At the r2SCAN level, intermetallic Ni$_{2}$IrPt in P4/mmm, no. 123 shows a largest spin magnetic moment in an atom-centered sphere of 0.81 Bohr magnetons.